First-principles data

[MACE-MPA-0 (machine-learned potential)] MoSSe (No. 156) (remark: doubtful: it includes the strain energy of another functional's geometry): formation energy = -0.53 eV/atom
[DFT-PBEsol] HgZnS2 (No. 156) (remark: doubtful: it includes the strain energy of another functional's geometry): formation energy = -0.48 eV/atom
[TPSS] TlHgCl3 (No. 221) (remark: doubtful: it includes the strain energy of another functional's geometry): formation energy = -0.70 eV/atom
[DFT-r2SCAN] V3C2F (No. 115) (remark: doubtful: it includes the strain energy of another functional's geometry): formation energy = -0.73 eV/atom
[DFT-PBE] GaVCSi (No. 156): formation energy = 0.58 eV/atom
[PBE+D3(BJ)] In5AlN6 (P3m1) (remark: doubtful: it includes the strain energy of another functional's geometry): formation energy = -0.15 eV/atom
[DFT-PBEsol] niobium phosphide (No. 194): formation energy = -0.58 eV/atom
[MACE-MPA-0 (machine-learned potential)] Na6SiSe (No. 187): formation energy = -0.30 eV/atom
[DFT-PBE] Ga3AlN4 (P-43m): formation energy = -0.82 eV/atom
[DFT-PBEsol] MgZn3S4 (No. 160): formation energy = -0.95 eV/atom
[DFT-PBE] Pb3ZrTi2S9 (No. 164): formation energy = -0.84 eV/atom
[AM05] InGaSe2 (No. 187) (remark: doubtful: it includes the strain energy of another functional's geometry): formation energy = -0.54 eV/atom
[r2SCAN+rVV10] GeGa2Te4 (No. 166) (remark: doubtful: it includes the strain energy of another functional's geometry): formation energy = -0.06 eV/atom
[PET-OMat-S (machine-learned potential)] PdCo (No. 164) (remark: not the ground state): formation energy = 0.03 eV/atom
[PET-MAD-S 1.6 (machine-learned potential)] LaCuGa3 (No. 119): formation energy = -0.57 eV/atom
[SevenNet-l3i5 (machine-learned potential)] Gd2TiAlO6 (P4/mmm): formation energy = -3.10 eV/atom
[WC] PAsO4 (No. 63) (remark: doubtful: it includes the strain energy of another functional's geometry): formation energy = -1.64 eV/atom
[RPBE] LaYFe2O6 (No. 123) (remark: doubtful: it includes the strain energy of another functional's geometry): formation energy = -2.20 eV/atom
[PBE+U] Gd3Ru6B2Sn2 (No. 189): formation energy = -0.16 eV/atom
[SevenNet-l3i5+D3(BJ) (machine-learned potential)] BaPbTi2O6 (Amm2): formation energy = -2.77 eV/atom
[DFT-PBE] MgCd2Te3 (No. 119): formation energy = -0.59 eV/atom
[rev-vdW-DF2] ZrSn3S3Se5 (No. 156): formation energy = -0.67 eV/atom
[PET-OMat-S+D3(BJ) (machine-learned potential)] TaNbSb2 (Cc): formation energy = -0.08 eV/atom
[rev-vdW-DF2] SnZn3S4 (No. 123): formation energy = -0.58 eV/atom
[DFT-PBEsol] dinickel silicide (No. 225): formation energy = -0.43 eV/atom; vs measured: Ni2Si (Pnma): formation enthalpy -140.7 kJ/mol (298 K)
[MACE-MPA-0 (machine-learned potential)] cubic hafnium(IV) nitride (No. 220): formation energy = -1.67 eV/atom
[DFT-r2SCAN] Al2Ga2P3As (No. 6): formation energy = -0.59 eV/atom
[DFT-PBEsol] Hf3SnO8 (No. 25): formation energy = -3.04 eV/atom
[MACE-MPA-0 (machine-learned potential)] Al3GaO6 (No. 148): formation energy = -2.87 eV/atom
[DFT-r2SCAN] CsKPdBr4 (Pmmm) (remark: doubtful: it includes the strain energy of another functional's geometry): formation energy = -1.47 eV/atom
[DFT (LDA)] WMoO6 (No. 123) (remark: doubtful: it includes the strain energy of another functional's geometry): formation energy = -2.34 eV/atom
[PBE+U] GdZrF7 (No. 4): formation energy = -4.27 eV/atom